Simulation summary

## shorted FeCAP made of (001)-oriented Pca21 Hf0.5Zr0.5O2 and (100)-oriented, oxygen-terminated IrO2 electrodes, 8 cation planes thick, ordered alloy, rutile IrO2 strained to fit the film, abrupt single-domain model, polarization counted from cubic fluorite
RPBE on r2SCAN+rVV10 geometries results
remark: the same calculation in r2SCAN+rVV10 missed its lab check; includes any change in the interface's bonding
ΔΦB for electrons (P away from electrode − P toward electrode): 1.62 eV

## amorphous In-Ga-Zn oxide (In:Ga:Zn = 2:2:1), O atom (neighbours Ga at 1.83 Å (which has 4 O), In at 2.24 Å (6 O), In at 2.24 Å (6 O)), defect-free, quenched sample 2, 1 eV broadening, energy scale calibrated to ZnO's measured peak
LAK with a full core hole on r2SCAN geometries results
remark: such values missed their lab check; a learned potential made the glass
O K-edge XANES onset energy at σ = 0.25 Mb: 531.96 eV
centre of gravity of the oxygen K-edge X-ray absorption spectrum over 528–548 eV: 538.07 eV
E_peak (O K-edge XAS, peak 1 of 3): 533.7 eV
E_peak (O K-edge XAS, 2nd of 3 peaks): 539.2 eV
position of the 3rd of 3 oxygen K-edge X-ray absorption peaks: 544.7 eV

## adlayer of atomic H on Al/Cu-terminated θ-CuAl2(101), A = 1.41 nm²
RPBE//rev-vdW-DF2 results
remark: not checked against measurements; the surface itself rearranges; lies above a mixture of thinner and denser layers in rev-vdW-DF2
integral formation energy per adsorbate at 10.7 nm⁻², referred to gaseous H2: 0.04 eV
integral formation energy per adsorbate at 12.8 nm⁻², referred to gaseous H2: 0.04 eV

## bare platinum(111), MoO2Cl2 adsorbed on a full inhibitor layer of 3-hexyne (bound by hexyne → C6H9* + ½ H2; 3.0 per nm²), less one molecule per cell,, supercell area of 1.67 nm²
transition-state theory on r2SCAN+rVV10 results
remark: not checked against measurements; with estimated vibrations
Arrhenius activation energy Ea,des for desorption of the intact molecule, T = 400 °C: 1.47 eV
log10 of the pre-exponential factor for molecular desorption in s⁻¹ at 400 °C: 17.4
log10 of the rate constant for non-dissociative desorption in s⁻¹ at 250 °C: 3.2
log10 of the rate constant for non-dissociative desorption in s⁻¹ at 400 °C: 6.4
log10 of the rate constant for non-dissociative desorption in s⁻¹ at 550 °C: 8.4

## gaseous AlI3
r2SCAN+rVV10 results
dimerization energy per dimer, negative if bound: -1.13 eV

## gaseous ZrOI2⁻, doublet, anion of: diiodooxozirconium
ωB97X-D3(BJ) results
Zr–O distance: 1.754 Å
central atom–ligand distance d(Zr–I): 2.799 Å
I–Zr–I interatomic angle: 129 °
angle between the Zr–I and Zr–O bonds: 115 °

## bare TiN(100), C atom (bonded to O and Ru, and to Ti of the surface) of intact adsorbed tricarbonyl(1,3-cyclohexadiene)ruthenium, coverage 0.86 per nm²
r2SCAN ΔSCF on r2SCAN+rVV10 geometries results
remark: its lab check passed, but had no case like this
C 1s core-level binding energy (CLBE, Fermi-level reference, aligned to one measured peak): 284.92 eV

## (110) facet of CsCl-type RuSi, Ru/Si-terminated, with adsorbed NO, A = 0.97 nm²
RPBE//rev-vdW-DF2 results
remark: not checked against measurements
mean adsorption energy per adsorbate at 1.0 per nm² (negative values mean binding): -1.58 eV
mean adsorption energy per adsorbate at 4.1 per nm² (negative values mean binding): -1.30 eV
mean adsorption energy per adsorbate at 6.2 per nm² (negative values mean binding): -1.16 eV
mean adsorption energy per adsorbate at 8.2 per nm² (negative values mean binding): -1.05 eV
mean adsorption energy per adsorbate at 9.3 per nm² (negative values mean binding): -1.00 eV
mean adsorption energy per adsorbate at 10.3 per nm² (negative values mean binding): -0.90 eV

## HfNi2Si2 [I4/mmm, tetragonal], DFT-r2SCAN optimised crystal structure
r2SCAN + spin-orbit coupling + Boltzmann transport with a constant mean free path results
remark: not checked against measurements
transverse orbital magnetoresistance ratio averaged over three axes for field times mean free path of 100 T nm: 0.71 %
transverse orbital magnetoresistance ratio averaged over three axes for field times mean free path of 1000 T nm: 25 %
longitudinal orbital MR (three-axis average, field × mean free path = 100 T nm): 0.33 %
longitudinal orbital MR (three-axis average, field × mean free path = 1000 T nm): 16 %

## Si3H8 adsorbate on CoSi2(111), Si-terminated
rev-vdW-DF2 results
remark: an adsorbed state has a lower form, perhaps behind a barrier
adsorption-induced change in zero-point energy: 0.02 eV
Bader charge on the adsorbate (net): -0.06 e
Δφ on adsorption at 1.12 nm² per adsorbate: -0.04 eV
highest adsorbate normal-mode frequency (harmonic approximation): 2147 cm^-1

## the gas-phase dissociative electron attachment e⁻ + ZrHF → ZrH + F⁻
B2GP-PLYP-D3(BJ)//ωB97X-D3(BJ) results
remark: not checked against measurements; a ground state's spin is unsure
0 K thermochemical limit for the reaction: 3.46 eV

## bare Si(100), with buckled dimers (p(2×2)), Br atom (bonded to Si of the surface; one of 2 alike) of reacted Br2 (split into 2 × Br (on Si)), coverage 0.85 per nm²
HSE06 ΔSCF on r2SCAN+rVV10 geometries results
remark: not checked against measurements; other products may be lower
ΔEB(Br 3d5/2) relative to Br-bound Br in Br2 gas: -3.36 eV

## dissociation of adsorbed H2O into adsorbed OH and H on F-precovered Ir(111) (13.6 F atoms per nm²), A = 1.03 nm²
r2SCAN+rVV10//rev-vdW-DF2 results
remark: the same calculation in rev-vdW-DF2 missed its lab check on clean surfaces' barriers
intrinsic activation energy of the surface step, from the adsorbed reactant: 2.12 eV
Ea,rev (from separately adsorbed products): 0.70 eV
ETS(covered) − ETS(clean), both relative to the gas phase: -0.36 eV

## gaseous AlH2(iPr), name: dihydrido(isopropyl)aluminium
B2GP-PLYP-D3(BJ)//ωB97X-D3(BJ) results
vertical ionization potential: 9.34 eV
IP_ad: 8.37 eV

## structurally distorted (100)-oriented cubic TaN with a bare surface, C atom (bonded to 3 H and Al, and to Ta of the surface; one of 2 alike) of intact adsorbed AlMe3, θ = 0.65 nm⁻²
PBEsol ΔSCF on r2SCAN+rVV10 geometries results
remark: its lab check passed, but had no case like this; the thin slab distorts; the surface is metastable, as it has a lower form; the slab is probably too thin, so it may be 0.4 eV off
C 1s core-level binding energy (CLBE, Fermi-level reference, aligned to one measured peak): 284.64 eV

## dissociative ionization of gaseous CF2=CH to C2HF⁺ + F + 2e⁻ by electron impact, parent molecule: 2,2-difluorovinyl radical
B2GP-PLYP-D3(BJ)//ωB97X-D3(BJ) results
remark: not checked against measurements
0 K thermochemical limit for the reaction: 13.70 eV